r²SCAN+U gives Cs₃Mo₁₂O₃₆(AsO₄) (space group I23, No. 197) a flatness of the equilibrium crystal shape of 1 and a degree of elongation of the equilibrium particle shape of 1.

r²SCAN gives BaHf₆Ta₂Sb₄S₂₄ (space group P1̄, No. 2) a flatness of the equilibrium crystal shape of 2.48, a fractional area of the dominant set of symmetry-equivalent faces on the Wulff polyhedron of 58 % and a weighted surface energy of the Wulff shape of 0.16 J/m^2.

r²SCAN gives Sc8B8N3Cl (space group P3m1) a flatness of the equilibrium crystal shape of 3.84, a fractional area of the dominant set of symmetry-equivalent faces on the Wulff polyhedron of 66 %, a weighted surface energy of the Wulff shape of 1.08 J/m^2 and an E_form (5 nm NP) of -1.204 eV per atom.